First-principles data

According to r²SCAN, a Zn atom (bonded to 4 O; 2.56 Å from the defect) at an O vacancy (charge +2; the missing O was bonded to 1 Ga and 2 Zn; nearest metals Zn at 1.9 Å, Ga at 2.2 Å, Zn at 2.6 Å, Ga at 3.2 Å and Ga at 3.9 Å) in Ga-Zn-O in the amorphous phase (Ga:Zn at. ratio 1:2) (remark: such values missed their lab check; a learned potential made the glass; includes a lasting rearrangement of the glass) has a zinc-67 quadrupolar coupling C_Q of -28.9 MHz and an asymmetry parameter η of the electric field gradient tensor of 0.80.
At the PBEsol on HSE06 geometries level, a pair made of Ti replacing Si and S replacing C (Ti_Si–S_C) in 4H-silicon carbide (space group P63mc, No. 186) (4H polytype, charge +1, spin 1/2, on the quasi-cubic site of C and the quasi-cubic site of Si, about Cs symmetry, nucleus: Ti with 4 C at 1.97 to 2.40 Å, 1 S at 2.39 Å and 1 Si at 2.64 Å, part of the defect and with the most spin) (remark: transition-metal guests' couplings missed their lab check; not fully relaxed; the orbital term is left out, and may be large) shows an A_dip(⁴⁷Ti) (A∥ = A_iso + 2A_dip) of 8.61 MHz.
According to rev-vdW-DF2, the decomposition of Al(CH3)2Cl* to Al(CH3)Cl* + CH3* on Al-terminated RuAl(100) with an overlayer of 14.9 Al atoms nm⁻² (supercell area of 1.07 nm²) (remark: this method missed its lab check on clean surfaces' barriers; the barrier may be too high, as the path starts above the reactants' lowest state; the layer is metastable; no saddle was found on the path) has a proposed-path barrier height above the adsorbed initial state of 0.31 eV, an E_max(proposed path) − E(gas-phase reactant) of -0.89 eV and an E_max(covered) − E_max(clean) along the proposed path, each referenced to the gas of 0.01 eV.
At the PBE0-D3(BJ) on r²SCAN+rVV10 geometries level, one He atom in amorphous SiOₓ with x = 1.75 (modelled as Si40O70) (at one cell's bottleneck, in a ring of 8 Si and 7 O atoms, centred 2.25 Å from the nearest atom of the undisturbed glass, closest contact He to O 2.35 Å) (remark: not checked against measurements; the glass is a bond-switching model) shows a permeation energy barrier ΔE_perm (top of the easiest pathway through the glass, with the free gas as zero) of 0.22 eV and an overall diffusion barrier along the optimal minimum-energy path (MEP) through the glass, referenced to the lowest-energy site of 0.26 eV.
At the RPBE level, an unsaturated bond on a Si atom bonded to three other Si atoms, close to the interface of HfO2 on Si(001) (0.7 Å into the Si from interface 2, the lower (001) face of Si against HfO2, total charge 0, reaction: Si-H → bare Si + H on a nearby anion) (remark: one path at one site in one model; the same calculation in HSE06 missed its lab check) shows an Ea (forward) of 1.09 eV, an ETS − EFS of 0.78 eV and an energy of the final state relative to the initial state of 0.30 eV.
According to LAK on r²SCAN geometries, an O atom (bonded to 1 In and 2 Ga; 3.18 Å from the defect) at an O vacancy (charge 0; the missing O was bonded to 3 Ga; nearest metals Ga at 1.5 Å, Ga at 1.6 Å, Ga at 2.4 Å, In at 3.4 Å and Ga at 3.4 Å) in In-Ga-O in the amorphous phase (In:Ga at. ratio 1:1) (remark: such values missed their lab check; a learned potential made the glass) has a ¹⁷O QCC (C_Q) of 3.77 MHz.
According to HSE06 on r²SCAN+rVV10 geometries, rocksalt-structured Zn0.67Mg0.33O with substitutional Ga (8.33% of cation sites) and charge-compensating cation vacancies (4.17% of cation sites) (no applied stress, one SQS realization with cell contents Zn26Mg16Ga4O48) (remark: the same calculation in r2SCAN+rVV10 missed its lab check) has an energy above the wurtzite phase of 62.5 meV per formula unit.
According to GGA-PBEsol, the close-packed steps (A and B in turn) on the (0001) surface of Co (space group P63/mmc) (unreconstructed, one layer high, from the vicinal (01-16) surface with terraces 6.4 Å wide, with two sorts of step in turn, for the Co atom with 11 neighbours within 2.92 Å) has an outward displacement from the bulk position normal to the vicinal surface of 0.04 Å, a mean bond strain with respect to the bulk crystal of -0.3 %, an occupied d-band center relative to the Fermi level of -2.16 eV and a local magnetic moment of 1.58 Bohr magnetons.
At the rev-vdW-DF2 level, an ordered monolayer of the phosphonic acid C6H7O3P (R-PO(OH)2 → RPO3H* + H*, R = phenyl, H* on a surface anion) on clean monoclinic ZrO2(001) (Γ = 3.73 molecules nm⁻², 1/cell) (remark: this kind of calculation missed its lab check; such changes were mostly too negative; the surface may rebuild to a lower form; includes a rearrangement of the surface) shows a work function shift ΔΦ on coating (vacuum-level step, excluding band bending) of -1.46 eV.
According to TASK, C_O + F near the interface of amorphous Al2O3 on amorphous InGaZnO4 (a-InGaZnO4 side of interface 1, d = 1.2 Å) (remark: one site in one model; shallow levels aren't counted; a nearby site is lower; a lower state of another sort isn't counted; includes a wider rearrangement of the stack; its depth differs with its charge) has a thermodynamically stable charge state with EF at the valence band maximum of amorphous InGaZnO4 of 5 e and a q at EF = E_CBM of amorphous InGaZnO4 of -1 e.
According to LAK on r²SCAN geometries, an O atom (bonded to 3 Ga at 1.86 to 1.93 Å) in In-Ga-O in the amorphous phase (In:Ga at. ratio 1:5) (pristine, quenched model 3) (remark: such values missed their lab check; a learned potential made the glass) has a ¹⁷O QCC (C_Q) of 5.79 MHz.
According to rev-vdW-DF2 on r²SCAN+rVV10 geometries, Sn adatom on free-standing 1H-MoTe2 monolayer with a Mo monovacancy (remark: the same calculation in r2SCAN+rVV10 missed its lab check) has a −ΔE_ads at the most stable site, relative to the free atom of 4.00 eV, an energy of the transition state for crossing the sheet, with the free atom as zero of -2.18 eV, an energy at the most stable site relative to an adatom on the pristine sheet of -2.82 eV and an energy difference between the penetration transition state and an adatom on the pristine sheet, positive if the transition state is higher of -1.00 eV.